- clean MgO(100), recoil ejection of Mg from the surface, Mg held by 5 Mg-O bonds to the surface, 0.04 Å below the outermost atom, knocked at 50° to the outward normal with a random open azimuth, 18.21 eV recoil, single trajectory, 1.41 nm² slab cell, 0 K: r2SCAN molecular dynamics magnetization integrated over the atomic spheres of the Mg at 6.9 fs 0.00 Bohr magnetons, magnetization integrated over the atomic spheres of the Mg at 13.82 fs 0.00 Bohr magnetons, magnetization integrated over the atomic spheres of the Mg at 20.59 fs 0.00 Bohr magnetons, magnetization integrated over the atomic spheres of the Mg at 28.21 fs 0.07 Bohr magnetons, magnetization integrated over the atomic spheres of the Mg at 36.98 fs 0.16 Bohr magnetons, magnetization integrated over the atomic spheres of the Mg at 47.12 fs 0.19 Bohr magnetons